First-principles data

Compound & System & Functional & Remark & Computed band gap at Γ of the host cell before the molecule is added [eV] & Computed reactant-state energy gap of the cell at the Gamma point (molecule alongside) [eV] & Computed supercell bandgap at the Γ point in the transition state [eV] & Computed HOMO–LUMO gap of the product cell at Γ [eV] \\
\hline
AlN with an amorphous structure & reaction Al-N + H2O → Al-OH + H-N of one molecule with one Al-N bond, for one 2.04 Å bond chosen for a low-energy transition state, attacked Al bonded to 4 N, leaving N bonded to 4 Al at 87°, 114° and 116° to that bond & PBE0-D3(BJ) on r2SCAN+rVV10 geometries & a learned potential made the glass & 4.21 & 4.32 & 4.29 & 4.38 \\